First-principles data

Ti8O15 in P-1 was studied in r²SCAN+U, where its bulk modulus equals 198 GPa.

the Mn5PdS8 (1 0 0) surface in F-43m, no. 216 was studied in r2SCAN meta-GGA (remark: on the MnS2 side of (100), C next to Mn, H to S), where its dissociative chemisorption energy of CH4 with fragments on neighbouring sites at the r²SCAN level equals 1.60 eV.

VS3 in P21/m (scheme: MBD-FI, parts: layers) was studied in HSE06 without dispersion (on r²SCAN+rVV10's structures), where its HSE06 interlayer binding energy without van der Waals correction equals -2.8 meV Å⁻².

Within HSE06 hybrid DFT, CsLaW2O8 in C2/c, no. 15 is found to have a magnetic moment per atom of 0.0 Bohr magnetons per atom.

The (11-21) surface of ScWSi in P-62m was studied in r2SCAN meta-GGA, where its γ_surf equals 2.0 J/m².

Within r2SCAN meta-GGA, the (010) surface of Ti2ZnN in Cmcm is found to have a γ_surf of 1.8 J/m².

Within r2SCAN meta-GGA, the MnRh6Zn5 (0 1 0) surface in Cmmm, no. 65 is found to have a work function Φ of 4.7 eV.

the Hg8Zn3TiTe12 (0 1 0) surface in P1, no. 1 was studied in r²SCAN+rVV10, where its γ_surf equals 0.3 J/m².

Within r²SCAN+U, Sr2CdWO6 in P21/c, no. 14 is found to have an E_f of -2.6 eV per atom.

Zr3AsTe3 in P63/m, no. 176 was studied in r2SCAN meta-GGA, where its G-modulus equals 33 GPa and its Young's modulus E equals 80 GPa.

CoGa8Sn7F40 in C2, no. 5 was studied in r2SCAN meta-GGA, where its ρ equals 4.61 g/cm3, its E_compound − E_competing phases equals 20 meV atom⁻¹ and its atomisation energy per atom equals 4.19 eV per atom.

Within r2SCAN meta-GGA, Fe7PtSe16 in R-3, no. 148 (remark: the magnetic order is undecided) is found to have a maximum local magnetic moment of 0.18 μ_B, a saturation magnetic polarisation Js of 0.03 T, an absolute DOS spin polarization at EF of 37 % and an energy gain of the FM state over the most stable alternative spin configuration of 2 meV per magnetic atom.

Within r2SCAN meta-GGA, the ScHf5N5 (2 0 1) surface in C2/m, no. 12 is found to have a work function Φ of 2.7 eV.

Within RPBE, the Ni2TaGa (1 1 0) surface in Fm-3m, no. 225 (remark: on (110), N next to Ta, H to Ni and Ta) is found to have a ΔE‡(NH3* dissociation, RPBE) of 0.84 eV, a RPBE transition-state energy for NH3 dissociation of -0.261 eV and a RPBE energy of NH3 fragments coadsorbed on neighboring sites of -1.68 eV.

Sr7Cu8PdO16 in C2/m, no. 12 was studied in r²SCAN+U (remark: the magnetic order is undecided), where its maximum local magnetic moment equals 1.24 μ_B, its saturation magnetic polarisation Js equals 0.06 T and its energy gain of the FM state over the most stable alternative spin configuration equals -127 meV per magnetic atom.

Er2Os2Al in Immm, no. 71 was studied in r2SCAN meta-GGA, where its ρ equals 12.36 g/cm3, its E_compound − E_competing phases equals 10 meV atom⁻¹ and its DOS at EF equals 0.71 per eV per atom.

Within a search for surface states (r²SCAN), Cu2Cd3P10 in R3m, no. 160 (remark: a learned potential puts a cut that couldn't be used 0.06 J/m² lower) is found to have a calculated band gap narrowing due to unoccupied surface states of 0.20 eV, a calculated band gap narrowing due to occupied surface states of 0.17 eV and a calculated portion of the bandgap spanned by surface states of 0.36 eV.

Ag2PbHgSe2S2 in C2 was studied in HSE06 hybrid DFT, where its calculated minimum direct band gap equals 0.10 eV and its bandgap calculated with spin–orbit coupling (SOC) equals 0.07 eV.

thiospinel CuIr2S4 was studied in r2SCAN meta-GGA, where its G-modulus equals 51 GPa and its Young's modulus E equals 134 GPa.

MgPtSi in Pnma was studied in r2SCAN meta-GGA, where its ρ equals 8.58 g/cm3, its E_compound − E_competing phases equals 2 meV atom⁻¹, its atomisation energy per atom equals 4.79 eV per atom and its DOS at EF equals 0.27 per eV per atom.

ordered Sr0.5Ca0.5O2 in C2/m, no. 12 was studied in HSE06 hybrid DFT, where its calculated minimum direct band gap equals 4.87 eV.

the LaNiGa (2 0 -1) surface in P21/c, no. 14 (no spin) was studied in r2SCAN meta-GGA, where its work function Φ equals 2.9 eV.

Al8C5N in R-3m, no. 166 was studied in r2SCAN meta-GGA, where its G-modulus equals 89 GPa and its Young's modulus E equals 226 GPa.

La3Pd4Si4 in Immm, no. 71 was studied in r2SCAN meta-GGA, where its ρ equals 7.03 g/cm3, its E_compound − E_competing phases equals 0 meV atom⁻¹, its atomisation energy per atom equals 5.25 eV per atom and its DOS at EF equals 0.68 per eV per atom.

Within PET-MAD, on structures that it relaxed and DFT didn't, the ZrSiS (0 0 1) surface in P4/nmm, no. 129 (remark: on (001), N next to Zr, H to S) is found to have a MLIP activation barrier Ea for NH3 dissociation from the gas phase at MLIP-optimized geometries of 1.43 eV, a dissociation barrier of adsorbed NH3 (MLIP, on MLIP-relaxed structures) of 2.07 eV, a transition-state energy for NH3 dissociation (MLIP energies and geometries) of 1.435 eV and a co-adsorption energy of neighbouring NH3 fragments from a machine-learning interatomic potential at its own optimised geometries of 1.43 eV.

Within r²SCAN+rVV10, the (01-13) surface of AgBi3Te5 in P3m1 is found to have a γ_surf of 0.4 J/m².

Pr3InC in Pm-3m, no. 221 was studied in r2SCAN meta-GGA, where its ρ equals 6.55 g/cm3 and its DOS at EF equals 0.337 per eV per atom.

Within r2SCAN meta-GGA, WMo2 in Fmmm, no. 69 is found to have a volume per atom of 16 Å³ per atom.

Lu2Ir3Al in P63/mmc, no. 194 was studied in r2SCAN meta-GGA, where its G-modulus equals 79 GPa and its Young's modulus E equals 209 GPa.

Within r2SCAN meta-GGA, SrMn2As2 in I4/mmm, no. 139 (elements: metals) (remark: another defect is cheaper) is found to have a lowest energy change on exchanging the positions of two dissimilar atoms of 4.72 eV.

Within r2SCAN meta-GGA, ErPt5Si in P4/mmm, no. 123 (remark: 4f moments left out) is found to have a magnetic moment per atom of 0.0 Bohr magnetons per atom.

Within r²SCAN+rVV10, CrZr3S8 in R-3m is found to have an energy barrier for interlayer sliding of 2.94 meV Å⁻² and a barrier height for layer gliding (at the higher-barrier gap where there are two) of 2.94 meV Å⁻².